{"formula": "low-density non-crystalline InGaZnO₄ (mass density 5.24 g/cm³)", "case": "O atom (neighbours Ga at 1.88 Å (which has 4 O), Zn at 1.95 Å (4 O), In at 2.13 Å (6 O), Zn at 2.16 Å (4 O)), defect-free, quenched sample 7, 1 eV broadening, energy scale calibrated to ZnO's measured peak", "xc": "LAK with a full core hole on r2SCAN geometries", "remark": "not checked against measurements; a learned potential made the glass", "O K-edge absorption intensity at the top of peak 1 of 2 (as a cross section) [Mb]": 1.00, "peak absorption cross section at the oxygen K edge (2nd peak out of 2) [Mb]": 0.33}
{"formula": "amorphous In-Ga-Zn oxide (In:Ga:Zn = 2:3:1)", "case": "O atom (neighbours Ga at 1.82 Å (which has 4 O), Ga at 1.85 Å (5 O), In at 2.22 Å (6 O)), defect-free, quenched sample 3, 1 eV broadening, energy scale calibrated to ZnO's measured peak", "xc": "r2SCAN with a full core hole", "remark": "not checked against measurements; a learned potential made the glass", "O K-edge absorption intensity at the top of peak 1 of 2 (as a cross section) [Mb]": 0.95, "peak absorption cross section at the oxygen K edge (2nd peak out of 2) [Mb]": 1.01}
{"formula": "In₂O₃ in the amorphous phase", "case": "O atom (neighbours In at 2.15 Å (which has 5 O), In at 2.22 Å (6 O), In at 2.23 Å (5 O), In at 2.33 Å (6 O)), defect-free, quenched sample 5, 1 eV broadening, energy scale calibrated to ZnO's measured peak", "xc": "r2SCAN with a full core hole", "remark": "not checked against measurements; a learned potential made the glass", "O K-edge absorption intensity at the top of peak 1 of 4 (as a cross section) [Mb]": 1.34, "peak absorption cross section at the oxygen K edge (2nd peak out of 4) [Mb]": 0.76, "oxygen K-edge X-ray absorption cross section at peak 3 of 4 [Mb]": 0.60, "maximum cross-section of the 4th of 4 peaks in the O K-edge absorption spectrum [Mb]": 0.47}
{"formula": "amorphous Ga-Zn oxide (Ga:Zn = 1:2)", "case": "O atom (neighbours Ga at 1.83 Å (which has 4 O), Zn at 1.84 Å (4 O), Zn at 1.94 Å (5 O)), defect-free, quenched sample 3, 1 eV broadening, energy scale calibrated to ZnO's measured peak", "xc": "r2SCAN with a full core hole", "remark": "not checked against measurements; a learned potential made the glass", "O K-edge absorption intensity at the top of peak 1 of 2 (as a cross section) [Mb]": 1.04, "peak absorption cross section at the oxygen K edge (2nd peak out of 2) [Mb]": 0.58}
{"formula": "amorphous indium gallium zinc oxide with an atomic ratio of In:Ga:Zn = 1:4:1", "case": "O atom (of a hydroxyl; neighbours Zn at 1.91 Å (which has 4 O), In at 2.18 Å (6 O); H at 0.973 Å; 0.97 Å from the defect) at interstitial H (charge +1; as a hydroxyl; nearest metals Zn at 2.4 Å, Ga at 2.6 Å, In at 2.7 Å, Ga at 2.9 Å and Ga at 3.3 Å), 1 eV broadening, energy scale calibrated to ZnO's measured peak", "xc": "LAK with a full core hole on r2SCAN geometries", "remark": "not checked against measurements; a learned potential made the glass", "O K-edge absorption intensity at the top of peak 1 of 2 (as a cross section) [Mb]": 1.35, "peak absorption cross section at the oxygen K edge (2nd peak out of 2) [Mb]": 1.00}
{"formula": "amorphous indium gallium zinc oxide with an atomic ratio of In:Ga:Zn = 3:2:1", "case": "O atom (neighbours Ga at 1.86 Å (which has 4 O), Ga at 1.94 Å (5 O), Zn at 2.05 Å (5 O), In at 2.36 Å (6 O); 2.26 Å from the defect) at an O vacancy (charge +2; the missing O was bonded to 1 In, 2 Ga and 1 Zn; nearest metals In at 2.3 Å, Ga at 2.3 Å, Ga at 2.4 Å, Zn at 2.9 Å and Ga at 3.0 Å), 1 eV broadening, energy scale calibrated to ZnO's measured peak", "xc": "LAK with a full core hole on r2SCAN geometries", "remark": "not checked against measurements; a learned potential made the glass", "O K-edge absorption intensity at the top of peak 1 of 3 (as a cross section) [Mb]": 1.10, "peak absorption cross section at the oxygen K edge (2nd peak out of 3) [Mb]": 0.77, "oxygen K-edge X-ray absorption cross section at peak 3 of 3 [Mb]": 0.76}
{"formula": "amorphous Ga-Zn oxide (Ga:Zn = 2:1)", "case": "O atom (neighbours Ga at 1.84 Å (which has 5 O), Ga at 1.86 Å (4 O), Ga at 1.96 Å (3 O); 2.85 Å from the defect) at an O vacancy (charge 0; the missing O was bonded to 3 Ga; nearest metals Ga at 1.5 Å, Ga at 1.9 Å, Ga at 2.2 Å, Ga at 3.1 Å and Zn at 3.4 Å), 1 eV broadening, energy scale calibrated to ZnO's measured peak", "xc": "LAK with a full core hole on r2SCAN geometries", "remark": "not checked against measurements; a learned potential made the glass; includes a lasting rearrangement of the glass", "O K-edge absorption intensity at the top of peak 1 of 3 (as a cross section) [Mb]": 1.19, "peak absorption cross section at the oxygen K edge (2nd peak out of 3) [Mb]": 0.93, "oxygen K-edge X-ray absorption cross section at peak 3 of 3 [Mb]": 0.38}
{"formula": "amorphous indium gallium zinc oxide with an atomic ratio of In:Ga:Zn = 2:1:1", "case": "O atom (neighbours Zn at 2.07 Å (which has 4 O), In at 2.15 Å (5 O), In at 2.26 Å (5 O), In at 2.35 Å (6 O)), defect-free, quenched sample 5, 1 eV broadening, energy scale calibrated to ZnO's measured peak", "xc": "r2SCAN with a full core hole", "remark": "not checked against measurements; a learned potential made the glass", "O K-edge absorption intensity at the top of peak 1 of 3 (as a cross section) [Mb]": 0.97, "peak absorption cross section at the oxygen K edge (2nd peak out of 3) [Mb]": 0.90, "oxygen K-edge X-ray absorption cross section at peak 3 of 3 [Mb]": 0.36}
{"formula": "amorphous indium gallium zinc oxide with an atomic ratio of In:Ga:Zn = 2:1:3", "case": "O atom (neighbours In at 2.00 Å (which has 6 O), In at 2.10 Å (6 O), In at 2.10 Å (5 O); 3.4 Å from the defect) at an O vacancy (charge 0; the missing O was bonded to 2 In and 2 Zn; nearest metals Zn at 1.6 Å, In at 1.7 Å, In at 2.4 Å, Zn at 2.4 Å and Zn at 3.7 Å), 1 eV broadening, energy scale calibrated to ZnO's measured peak", "xc": "r2SCAN with a full core hole", "remark": "not checked against measurements; a learned potential made the glass", "O K-edge absorption intensity at the top of peak 1 of 2 (as a cross section) [Mb]": 1.00, "peak absorption cross section at the oxygen K edge (2nd peak out of 2) [Mb]": 0.79}
{"formula": "In-Ga-O in the amorphous phase (In:Ga at. ratio 1:5)", "case": "O atom (neighbours Ga at 1.86 Å (which has 4 O), Ga at 1.87 Å (5 O), In at 2.05 Å (5 O); 3.35 Å from the defect) at an O vacancy (charge 0; the missing O was bonded to 1 In and 2 Ga; nearest metals Ga at 1.3 Å, Ga at 1.4 Å, In at 2.6 Å, Ga at 3.3 Å and In at 3.7 Å), 1 eV broadening, energy scale calibrated to ZnO's measured peak", "xc": "r2SCAN with a full core hole", "remark": "not checked against measurements; a learned potential made the glass", "O K-edge absorption intensity at the top of peak 1 of 2 (as a cross section) [Mb]": 0.90, "peak absorption cross section at the oxygen K edge (2nd peak out of 2) [Mb]": 1.00}
{"formula": "amorphous indium gallium zinc oxide with an atomic ratio of In:Ga:Zn = 4:1:1", "case": "O atom (neighbours In at 2.06 Å (which has 5 O), In at 2.10 Å (6 O), In at 2.15 Å (6 O), In at 2.23 Å (5 O)), defect-free, quenched sample 6, 1 eV broadening, energy scale calibrated to ZnO's measured peak", "xc": "LAK with a full core hole on r2SCAN geometries", "remark": "not checked against measurements; a learned potential made the glass", "O K-edge absorption intensity at the top of peak 1 of 3 (as a cross section) [Mb]": 1.03, "peak absorption cross section at the oxygen K edge (2nd peak out of 3) [Mb]": 0.88, "oxygen K-edge X-ray absorption cross section at peak 3 of 3 [Mb]": 0.32}
{"formula": "Ga-Zn-O in the amorphous phase (Ga:Zn at. ratio 1:1)", "case": "O atom (neighbours Ga at 1.92 Å (which has 4 O), Ga at 1.94 Å (4 O), Ga at 2.02 Å (4 O), Zn at 2.05 Å (4 O); 3.96 Å from the defect) at an O vacancy (charge +2; the missing O was bonded to 2 Ga and 1 Zn; nearest metals Ga at 2.0 Å, Ga at 2.1 Å, Zn at 2.5 Å, Ga at 3.3 Å and Ga at 3.4 Å), 1 eV broadening, energy scale calibrated to ZnO's measured peak", "xc": "r2SCAN with half a core hole", "remark": "not checked against measurements; a learned potential made the glass", "O K-edge absorption intensity at the top of peak 1 of 2 (as a cross section) [Mb]": 1.39, "peak absorption cross section at the oxygen K edge (2nd peak out of 2) [Mb]": 1.31}
{"formula": "In-Ga-O in the amorphous phase (In:Ga at. ratio 1:2)", "case": "O atom (of a hydroxyl; neighbours Ga at 1.97 Å (which has 5 O), Ga at 1.99 Å (6 O); H at 0.970 Å; 0.97 Å from the defect) at interstitial H (charge +1; as a hydroxyl; nearest metals Ga at 2.5 Å, Ga at 2.5 Å, Ga at 2.7 Å, Ga at 3.3 Å and Ga at 3.5 Å), 1 eV broadening, energy scale calibrated to ZnO's measured peak", "xc": "r2SCAN with a full core hole", "remark": "not checked against measurements; a learned potential made the glass", "O K-edge absorption intensity at the top of peak 1 of 2 (as a cross section) [Mb]": 1.97, "peak absorption cross section at the oxygen K edge (2nd peak out of 2) [Mb]": 0.91}
{"formula": "amorphous indium gallium zinc oxide with an atomic ratio of In:Ga:Zn = 1:3:2", "case": "O atom (neighbours Ga at 1.93 Å (which has 4 O), Zn at 2.01 Å (4 O), In at 2.18 Å (6 O), In at 2.20 Å (6 O)), defect-free, quenched sample 8, 1 eV broadening, energy scale calibrated to ZnO's measured peak", "xc": "r2SCAN with a full core hole", "remark": "not checked against measurements; a learned potential made the glass", "O K-edge absorption intensity at the top of peak 1 of 3 (as a cross section) [Mb]": 1.01, "peak absorption cross section at the oxygen K edge (2nd peak out of 3) [Mb]": 0.96, "oxygen K-edge X-ray absorption cross section at peak 3 of 3 [Mb]": 1.14}
{"formula": "amorphous indium gallium zinc oxide with an atomic ratio of In:Ga:Zn = 10:1:1", "case": "mean spectrum of 8 random O atoms, defect-free, quenched sample 5, 1 eV broadening, energy scale calibrated to ZnO's measured peak", "xc": "LAK with a full core hole on r2SCAN geometries", "remark": "not checked against measurements; a learned potential made the glass", "O K-edge absorption intensity at the top of peak 1 of 2 (as a cross section) [Mb]": 1.02, "peak absorption cross section at the oxygen K edge (2nd peak out of 2) [Mb]": 0.66}
{"formula": "In-Zn-O in the amorphous phase (In:Zn at. ratio 2:1)", "case": "O atom (neighbours In at 2.08 Å (which has 5 O), In at 2.08 Å (5 O), In at 2.18 Å (6 O)), defect-free, quenched sample 4, 1 eV broadening, energy scale calibrated to ZnO's measured peak", "xc": "LAK with a full core hole on r2SCAN geometries", "remark": "not checked against measurements; a learned potential made the glass", "O K-edge absorption intensity at the top of peak 1 of 3 (as a cross section) [Mb]": 0.84, "peak absorption cross section at the oxygen K edge (2nd peak out of 3) [Mb]": 0.78, "oxygen K-edge X-ray absorption cross section at peak 3 of 3 [Mb]": 0.41}